Computed values

compound & space group & system & theory & work function [eV] \\
\hline
Y5Si4 & Pnma & (010) surface & r2SCAN meta-GGA & 4.48 \\
Y3CuGe3 & Imm2 & (110) surface & r2SCAN meta-GGA & 3.66 \\
VNi2Ir & I-4m2 & (112) surface, no spin & r2SCAN meta-GGA & 5.06 \\
HfCl & R-3m & (0001)-oriented surface & r2SCAN meta-GGA & 3.31 \\